Relaxed structures from a DFT study of the etch step *Ru + *OH + HF(g) → *Ru-F + H2O(g) (HF turning OH into H2O; once the site has reacted with 1 HF) on Ru(0001), with a quarter layer of O in hcp hollows (2×2)

They can include metastable forms and reference structures, such as a clean host or a free molecule. Learned potentials proposed many of the starting structures, and made any amorphous part.

A slab (F2O3Ru64), relaxed in r2SCAN+rVV10 with the first 32 atoms held:
69
Lattice="10.788 0 0 -5.394 9.3427 0 0 0 22.5" pbc="T T F"
Ru 0 1.557 6
Ru 2.697 1.557 6
Ru 5.394 1.557 6
Ru 8.091 1.557 6
Ru -1.348 3.893 6
Ru 1.349 3.893 6
Ru 4.046 3.893 6
Ru 6.743 3.893 6
Ru -2.697 6.229 6
Ru 0 6.229 6
Ru 2.697 6.229 6
Ru 5.394 6.229 6
Ru -4.045 8.564 6
Ru -1.348 8.564 6
Ru 1.349 8.564 6
Ru 4.046 8.564 6
Ru 1.349 0.779 8.126
Ru 4.045 0.779 8.126
Ru 6.743 0.779 8.126
Ru 9.44 0.779 8.126
Ru 0 3.114 8.126
Ru 2.697 3.114 8.126
Ru 5.394 3.114 8.126
Ru 8.091 3.114 8.126
Ru -1.348 5.45 8.126
Ru 1.349 5.45 8.126
Ru 4.046 5.45 8.126
Ru 6.743 5.45 8.126
Ru -2.697 7.786 8.126
Ru 0 7.786 8.126
Ru 2.697 7.786 8.126
Ru 5.394 7.786 8.126
Ru -0.009 1.565 10.241
Ru 5.393 1.551 10.218
Ru 1.333 3.906 10.245
Ru -2.693 6.229 10.215
Ru 2.693 6.23 10.218
Ru 4.02 8.567 10.247
Ru 2.712 1.543 10.27
Ru 8.082 1.545 10.28
Ru -1.346 3.903 10.274
Ru 4.059 3.899 10.3
Ru 6.726 3.901 10.293
Ru -0.008 6.2 10.274
Ru 5.39 6.207 10.301
Ru -4.024 8.558 10.256
Ru -1.372 8.58 10.279
Ru 1.372 8.586 10.278
Ru 1.371 0.731 12.282
Ru 9.424 0.746 12.319
Ru 2.623 3.095 12.296
Ru 8.128 3.095 12.293
Ru 0.03 3.156 12.325
Ru 1.27 5.437 12.345
Ru 0 7.789 12.277
Ru 5.385 7.839 12.278
Ru 3.979 0.72 12.363
Ru 6.829 0.726 12.373
Ru 5.396 3.198 12.38
Ru -1.265 5.404 12.364
Ru 4.126 5.4 12.385
Ru 6.668 5.398 12.381
Ru -2.673 7.851 12.358
Ru 2.678 7.864 12.355
O 5.401 1.548 13.489
O -2.688 6.213 13.496
O 2.694 6.228 13.49
F 5.334 9.323 13.939
F 1.351 2.904 14.012

A slab (F2O3Ru64), relaxed in r2SCAN+rVV10 with the first 32 atoms held:
69
Lattice="10.788 0 0 -5.394 9.3427 0 0 0 22.5" pbc="T T F"
Ru 0 1.557 6
Ru 2.697 1.557 6
Ru 5.394 1.557 6
Ru 8.091 1.557 6
Ru -1.348 3.893 6
Ru 1.349 3.893 6
Ru 4.046 3.893 6
Ru 6.743 3.893 6
Ru -2.697 6.229 6
Ru 0 6.229 6
Ru 2.697 6.229 6
Ru 5.394 6.229 6
Ru -4.045 8.564 6
Ru -1.348 8.564 6
Ru 1.349 8.564 6
Ru 4.046 8.564 6
Ru 1.349 0.779 8.126
Ru 4.045 0.779 8.126
Ru 6.743 0.779 8.126
Ru 9.44 0.779 8.126
Ru 0 3.114 8.126
Ru 2.697 3.114 8.126
Ru 5.394 3.114 8.126
Ru 8.091 3.114 8.126
Ru -1.348 5.45 8.126
Ru 1.349 5.45 8.126
Ru 4.046 5.45 8.126
Ru 6.743 5.45 8.126
Ru -2.697 7.786 8.126
Ru 0 7.786 8.126
Ru 2.697 7.786 8.126
Ru 5.394 7.786 8.126
Ru 2.71 1.545 10.24
Ru 5.387 1.564 10.236
Ru 1.333 3.914 10.243
Ru -2.701 6.233 10.24
Ru 2.689 6.231 10.211
Ru 8.086 1.54 10.258
Ru -0.011 1.558 10.251
Ru -1.34 3.908 10.277
Ru 4.06 3.908 10.295
Ru 6.722 3.904 10.283
Ru -0.007 6.201 10.282
Ru 5.383 6.212 10.285
Ru -4.037 8.559 10.276
Ru -1.376 8.578 10.272
Ru 1.367 8.58 10.278
Ru 4.025 8.571 10.259
Ru 1.328 0.801 12.278
Ru 9.39 0.751 12.302
Ru 0.015 3.14 12.318
Ru 2.636 3.095 12.272
Ru 8.121 3.088 12.285
Ru 0.014 7.776 12.271
Ru 5.37 7.83 12.288
Ru 3.988 0.725 12.372
Ru 6.826 0.736 12.36
Ru 5.399 3.214 12.375
Ru -1.264 5.403 12.364
Ru 1.273 5.428 12.358
Ru 4.122 5.411 12.378
Ru 6.662 5.406 12.373
Ru -2.693 7.872 12.386
Ru 2.699 7.882 12.365
O 5.436 1.589 13.485
O -2.702 6.182 13.488
O 2.695 6.24 13.499
F 1.4 2.367 13.938
F -2.112 9.022 14.076
